Task: estimate the B2GP-PLYP-D3(BJ)//ωB97X-D3(BJ) result for the gas-phase dissociative electron attachment e⁻ + Mo(O)EtCl → MoOCl + C2H5⁻ (remark: not checked against measurements; a ground state's spin is unsure).
Answer: thermochemical threshold energy at 0 K 3.07 eV

Q: What does r2SCAN give for an O atom (bonded to 2 Ga; to 3 Ga without the defect; 2.01 Å from the defect) at an O vacancy (charge +2; the missing O was bonded to 4 Ga; nearest metals Ga at 2.2 Å, Ga at 2.2 Å, Ga at 2.5 Å, Ga at 2.7 Å and Ga at 3.5 Å) in amorphous In-Ga oxide (In:Ga = 1:5) (remark: such values missed their lab check; a learned potential made the glass)?
A: The quadrupole coupling C_Q of ¹⁷O is 5.60 MHz and the field-gradient asymmetry η is 0.85.

Task: estimate the ωB97M-V//ωB97X-D3(BJ) result for the gas-phase dissociation AsCl2(SMe) → AsCl(SMe) + Cl (remark: not checked against measurements).
Answer: bond dissociation energy at 0 K 3.20 eV

Q: What does scalar-relativistic CCSD(T) give for an isolated pair of neutral Mn and Pd atoms (lowest electronic state found, head-on collision, by centre-of-mass energy) (remark: not checked against measurements)?
A: The distance of closest approach (at 1 eV) is 1.815 Å, the distance of closest approach (at 30 eV) is 1.289 Å, the distance of closest approach (at 100 eV) is 1.032 Å, the distance of closest approach (at 300 eV) is 0.811 Å, the distance of closest approach (at 1000 eV) is 0.602 Å and the distance of closest approach (at 3000 eV) is 0.4229 Å.

Task: estimate the r2SCAN result for an O atom (bonded to 2 Ga and 1 Zn; to 2 Ga without the defect; 3.22 Å from the defect) at an O vacancy holding two H (charge 0; as two H on metals; the missing O was bonded to 2 Ga and 2 Zn; nearest metals Ga at 1.9 Å, Zn at 2.3 Å, Zn at 2.7 Å, Zn at 3.0 Å and Ga at 3.0 Å) in gallium zinc oxide (amorphous, 1 Ga per 1 Zn) (remark: such values missed their lab check; a learned potential made the glass).
Answer: quadrupole coupling C_Q of ¹⁷O 5.26 MHz and field-gradient asymmetry η 0.77

Q: What does r²SCAN+rVV10 give for the reaction MoO2Cl2 → MoO2Cl* + Cl* at a full inhibitor layer of 3-hexyne (bound by hexyne → C6H9* + ½ H2; 3.3 per nm²), less one molecule per cell, on bare Mo(110) surface (1.54 nm² cell) (remark: an unconfirmed saddle)?
A: The Bader charge of the reacting Cl atom at the transition state is -0.63 e.

Q: What does rev-vdW-DF2//r²SCAN+rVV10 give for the reaction PH3(g) → PH2* + H* (dissociative adsorption) at the two atoms of one dimer (bare Si and bare Si) on clean Si(001)-2×1, with one Ga atom just under the site (2.36 nm² cell) (remark: r2SCAN+rVV10 missed its lab check on barriers; the adsorbed state is at another site)?
A: The activation barrier (from the adsorbed state) is 0.73 eV.

Q: What does scalar-relativistic r²SCAN give for an isolated neutral Kr–In atom pair (lowest electronic state found, classical scattering by the repulsive part of the potential, In striking Kr at rest, by laboratory energy) (remark: not checked against measurements)?
A: The nuclear stopping cross section (at 237 eV) is 589 eV Å², the nuclear stopping cross section (at 711 eV) is 1090 eV Å², the nuclear stopping cross section (at 2370 eV) is 2040 eV Å² and the nuclear stopping cross section (at 7111 eV) is 3190 eV Å².

Task: estimate the transition-state theory on rev-vdW-DF2//r²SCAN+rVV10 result for thiophene adsorbed on bare Cu(111) surface (0.88 nm² cell, gas at 10 Pa) (remark: this method missed its lab check on desorption).
Answer: log10 of the equilibrium fractional coverage by the intact molecule, ignoring reactions (250 °C) -6.7

Task: estimate the rev-vdW-DF2//r²SCAN+rVV10 result for H2 adsorbed on a full inhibitor layer of pivalic acid (bound by tBuCOOH + OH* → C5H9O2* + H2O; 0.7 per nm²) on methylated amorphous SiO2 as a model for SiOCH, with 2.8 Si–CH3 nm⁻² and 1.4 OH nm⁻² (1.45 nm² cell) (remark: r2SCAN+rVV10 missed its lab check on layers' densities and losses; one patch of a glass that a learned potential made; the slab may have a lower form).
Answer: molecular adsorption energy (negative if bound) -0.11 eV

Task: estimate the HSE06-D3(BJ)//r²SCAN+rVV10 result for the ligand transfer F* + AlCl(CH3)2 → Cl* + AlF(CH3)2, which hands Cl to a top Al atom (originally bonded to 3 O and 3 F; already with 2 Cl in place of as many F) on fluorinated (0001)-oriented alpha-phase Al2O3, fluorine areal density 15.3×10¹⁴ cm⁻² (1.37 nm² cell) (remark: not checked against measurements; a state may be metastable).
Answer: reaction energy (from the separated reactants to the separated products, in the surface's lowest form found) 1.05 eV

Task: estimate the HISS result for interstitial H in amorphous In-Zn oxide (In:Zn = 1:1) (mean over sites) (remark: a learned potential made the glass; not checked against measurements).
Answer: lowest single-hop barrier (charge +1, the proton moves to another O) 0.77 eV